Computed values

- Nb2B in I4/mcm, tetragonal: r2SCAN+rVV10 elongation of the equilibrium shape 1, flatness of the equilibrium shape 1.05, share of the equilibrium shape on its main form of face 39 %, mean surface energy of the equilibrium shape 3.19 J/m², formation energy of a 5 nm particle -0.179 eV per atom, sphericity of the equilibrium shape 0.98
- Nb3B2 in P4/mbm, tetragonal: r2SCAN+rVV10 elongation of the equilibrium shape 1, flatness of the equilibrium shape 1.04, share of the equilibrium shape on its main form of face 34.4 %, mean surface energy of the equilibrium shape 3.45 J/m², formation energy of a 5 nm particle -0.389 eV per atom, sphericity of the equilibrium shape 0.97
- Hf8ON2 in C2/m, monoclinic: DFT (r2SCAN) elongation of the equilibrium shape 1.01, flatness of the equilibrium shape 1.096, share of the equilibrium shape on its main form of face 17 %, mean surface energy of the equilibrium shape 2.13 J/m², formation energy of a 5 nm particle -0.982 eV per atom, sphericity of the equilibrium shape 0.96
- MAX-phase Ti2AlN: DFT (r2SCAN) elongation of the equilibrium shape 1.29, flatness of the equilibrium shape 1, share of the equilibrium shape on its main form of face 44 %, mean surface energy of the equilibrium shape 2.093 J/m², formation energy of a 5 nm particle -1.069 eV per atom, sphericity of the equilibrium shape 0.93